Computed values

We ran PET-OMat-S (machine-learned potential) on Bi2ScFeO6 in R3, rhombohedral (remark: without LO-TO splitting) and found that its ω_max(Γ) is 633 1/cm.
When Mn2AsCl in P4mm, tetragonal (+2.4% biaxial strain in the (001) plane, other dimensions held) is calculated with rev-vdW-DF2 (remark: doubtful), the density of states N(E) averaged over approximately EF ± 0.4 eV is 0.311 states/eV per atom.
When CoFe in P-6m2, hexagonal (-1.5% biaxial strain in the (0001) plane) is calculated with SevenNet-l3i5 (machine-learned potential), the ΔE vs. the undeformed cell is 8.383 meV/atom and the mean in-plane stress σ∥ (positive = tensile) is -9.035 GPa.
When vanadium(III) nitride in P63/mmc, hexagonal is calculated with GGA-PBEsol, the density of states N(E) averaged over approximately EF ± 0.2 eV is 0.385 states/eV per atom and the mean carrier speed at the Fermi energy is 2.833 10⁵ m/s.